Computed values

[r2SCAN] 4H-silicon carbide, Re_C, 4H, C k site, +3 charge state, off-center Re: on-site force constant of Re along the softest direction = 18.2 eV/Å², middle eigenvalue of the on-site force-constant matrix of Re = 29.3 eV/Å², on-site force constant of Re along the stiffest direction = 32.7 eV/Å²